First-principles data

| crystal | system | functional | remark | result |
|---|---|---|---|---|
| Si40N40O20 glass | Pt replacing Si, mean over sites | HSE06 | this method missed its lab check in oxides; a learned potential made the glass | vertical level above valence band (charge -2 to -1) 1.44 eV; vertical level below conduction band (charge -2 to -1) 3.15 eV |
| amorphous WO3 | interstitial Ag, mean over sites | HSE06 | this method missed its lab check; a learned potential made the glass | vertical level above valence band (charge +2 to +1) 2.25 eV; vertical level below conduction band (charge +2 to +1) 1.52 eV |
| amorphous Zr2Al2O7 | C on O's site, mean over sites | HSE06 | this method missed its lab check; a learned potential made the glass | vertical level above valence band (charge 0 to +1) 1.72 eV; vertical level below conduction band (charge 0 to +1) 3.55 eV; vertical level above valence band (charge -1 to 0) 1.58 eV; vertical level below conduction band (charge -1 to 0) 3.69 eV; vertical level above valence band (charge -1 to -2) 4.67 eV; vertical level below conduction band (charge -1 to -2) 0.60 eV |
| Hf33.33O66.67 glass | interstitial O, mean over sites | HSE06 | this method missed its lab check; a learned potential made the glass | vertical level above valence band (charge +1 to 0) 2.68 eV; vertical level below conduction band (charge +1 to 0) 2.98 eV; vertical level above valence band (charge -1 to -2) 3.25 eV; vertical level below conduction band (charge -1 to -2) 2.36 eV; vertical level above valence band (charge -2 to -1) 0.29 eV; vertical level below conduction band (charge -2 to -1) 5.37 eV |
| Y40O60 glass | N interstitial, mean over sites | HSE06 | this method missed its lab check; a learned potential made the glass | vertical level above valence band (charge +1 to 0) 3.66 eV; vertical level below conduction band (charge +1 to 0) 1.49 eV; vertical level above valence band (charge 0 to +1) 0.45 eV; vertical level below conduction band (charge 0 to +1) 4.71 eV; vertical level above valence band (charge 0 to -1) 3.90 eV; vertical level below conduction band (charge 0 to -1) 1.25 eV |
| Ga40O60 glass | Mg interstitial, mean over sites | HSE06 | this method missed its lab check; a learned potential made the glass; only 1 of 6 sites gave a value | vertical level above valence band (charge +1 to +2) 2.03 eV; vertical level below conduction band (charge +1 to +2) 1.84 eV |
| amorphous Al2O3 | Pd on Al's site, mean over sites | HSE06 | this method missed its lab check; a learned potential made the glass | vertical level above valence band (charge +1 to 0) 2.65 eV; vertical level below conduction band (charge +1 to 0) 2.82 eV; vertical level above valence band (charge 0 to +1) -0.05 eV; vertical level below conduction band (charge 0 to +1) 5.53 eV; vertical level above valence band (charge 0 to -1) 3.81 eV; vertical level below conduction band (charge 0 to -1) 1.65 eV |
| La20Al20O60 glass | C replacing Al, mean over sites | HSE06 | this method missed its lab check; a learned potential made the glass | vertical level above valence band (charge 0 to +1) 2.01 eV; vertical level below conduction band (charge 0 to +1) 3.26 eV; vertical level above valence band (charge -1 to 0) 0.34 eV; vertical level below conduction band (charge -1 to 0) 4.92 eV |
| amorphous MgAl2O4 | C on O's site, mean over sites | HSE06 | this method missed its lab check; a learned potential made the glass | vertical level above valence band (charge +2 to +1) 4.65 eV; vertical level below conduction band (charge +2 to +1) 0.53 eV; vertical level above valence band (charge +1 to +2) 0.63 eV; vertical level below conduction band (charge +1 to +2) 4.54 eV; vertical level above valence band (charge +1 to 0) 4.99 eV; vertical level below conduction band (charge +1 to 0) 0.18 eV |
| Ti33.33O66.67 glass | C replacing O, mean over sites | HSE06 | this method missed its lab check; a learned potential made the glass; only 2 of 6 sites gave a value | vertical level above valence band (charge -1 to 0) 1.43 eV; vertical level below conduction band (charge -1 to 0) 2.77 eV; vertical level above valence band (charge -1 to -2) 3.72 eV; vertical level below conduction band (charge -1 to -2) 0.49 eV |
| amorphous La2Si2O7 | Pt on Si's site, mean over sites | HSE06 | this method missed its lab check; a learned potential made the glass | vertical level above valence band (charge -3 to -4) 5.28 eV; vertical level below conduction band (charge -3 to -4) 0.55 eV; vertical level above valence band (charge -4 to -3) 2.16 eV; vertical level below conduction band (charge -4 to -3) 3.68 eV |
| Hf18.18Si18.18N18.18O45.45 glass | Cu interstitial, mean over sites | HSE06 | this method missed its lab check in oxides; a learned potential made the glass | vertical level above valence band (charge +2 to +1) 2.28 eV; vertical level below conduction band (charge +2 to +1) 2.11 eV; vertical level above valence band (charge 0 to +1) 1.75 eV; vertical level below conduction band (charge 0 to +1) 2.59 eV; vertical level above valence band (charge 0 to -1) 4.13 eV; vertical level below conduction band (charge 0 to -1) 0.21 eV |
| Zr33.33O66.67 glass | Co interstitial, mean over sites | HSE06 | this method missed its lab check; a learned potential made the glass; only 1 of 6 sites gave a value | vertical level above valence band (charge +3 to +4) -0.32 eV; vertical level below conduction band (charge +3 to +4) 5.56 eV |
| melt-quenched amorphous InGaZnO (atomic ratio In:Ga:Zn:O = 14.3:14.3:14.3:57.1) | Ca replacing Zn, mean of the individual site values | HSE06 | this method missed its lab check; a learned potential made the glass; only 3 of 6 sites gave a value | vertical level above valence band (charge +1 to 0) 1.96 eV; vertical level below conduction band (charge +1 to 0) 0.79 eV |
| amorphous La2O3 | Si on La's site, mean over sites | HSE06 | this method missed its lab check; a learned potential made the glass | vertical level above valence band (charge -1 to 0) 1.75 eV; vertical level below conduction band (charge -1 to 0) 3.07 eV |
| Te33.33O66.67 glass | Cu interstitial, mean over sites | HSE06 | this method missed its lab check; a learned potential made the glass; only 1 of 6 sites gave a value | vertical level above valence band (charge +3 to +2) 2.35 eV; vertical level below conduction band (charge +3 to +2) 1.53 eV |
| amorphous SiO2 | O vacancy, mean over sites | HSE06 | this method missed its lab check; a learned potential made the glass; HSE06 spreads holes too much in silica; often inside a band | vertical level above valence band (charge +1 to +2) -0.15 eV; vertical level below conduction band (charge +1 to +2) 7.64 eV; vertical level above valence band (charge 0 to +1) -0.11 eV; vertical level below conduction band (charge 0 to +1) 7.60 eV |
| Hf16.67Si16.67O66.67 glass | H replacing O, mean over sites | HSE06 | this method missed its lab check; a learned potential made the glass | vertical level above valence band (charge 0 to +1) 2.93 eV; vertical level below conduction band (charge 0 to +1) 3.01 eV; vertical level above valence band (charge 0 to -1) 5.96 eV; vertical level below conduction band (charge 0 to -1) -0.04 eV; vertical level above valence band (charge -1 to 0) 2.71 eV; vertical level below conduction band (charge -1 to 0) 3.23 eV |
| Ge33.33O66.67 glass | N replacing O, mean over sites | HSE06 | this method missed its lab check; a learned potential made the glass | vertical level above valence band (charge 0 to -1) 4.63 eV; vertical level below conduction band (charge 0 to -1) 0.59 eV; vertical level above valence band (charge -1 to 0) 1.76 eV; vertical level below conduction band (charge -1 to 0) 3.47 eV |
| Al50N50 glass | N vacancy, mean over sites | HSE06 | this method missed its lab check in oxides; a learned potential made the glass | vertical level above valence band (charge +3 to +2) 2.46 eV; vertical level below conduction band (charge +3 to +2) 1.10 eV; vertical level above valence band (charge +2 to +1) 2.33 eV; vertical level below conduction band (charge +2 to +1) 1.18 eV; vertical level above valence band (charge 0 to +1) 1.96 eV; vertical level below conduction band (charge 0 to +1) 1.56 eV |
| amorphous Ta2O5 | Gd on Ta's site, mean over sites | HSE06 | this method missed its lab check; a learned potential made the glass | vertical level above valence band (charge -1 to -2) 3.45 eV; vertical level below conduction band (charge -1 to -2) 1.43 eV |
| Al42.86N14.29O42.86 glass | H replacing O, mean over sites | HSE06 | this method missed its lab check in oxides; a learned potential made the glass | vertical level above valence band (charge 0 to +1) 1.51 eV; vertical level below conduction band (charge 0 to +1) 3.02 eV |
| Sr20Ti20O60 glass | Ga replacing Ti, mean over sites | HSE06 | this method missed its lab check; a learned potential made the glass; only 1 of 6 sites gave a value | vertical level above valence band (charge -1 to 0) 0.11 eV; vertical level below conduction band (charge -1 to 0) 4.53 eV |
| Al25Hf12.5O62.5 glass | H interstitial, mean over sites | HSE06 | this method missed its lab check; a learned potential made the glass; only 2 of 12 sites gave a value | vertical level above valence band (charge 0 to -1) 5.14 eV; vertical level below conduction band (charge 0 to -1) 0.57 eV |